rev-vdW-DF2 gives a single Nb-for-Si substitution 5.1 Å under the mixed Si–Ti termination of Ti5Si3(0001) a height of Nb above the clean surface's top atoms of -5.08 Å, a displacement of Nb from the lattice site of 0.20 Å, a distance from Nb to the nearest Ti of 2.61 Å, a distance from Nb to the nearest Si of 2.80 Å, a Bader charge of Nb of -0.95 e and a largest displacement of a host atom of 0.20 Å.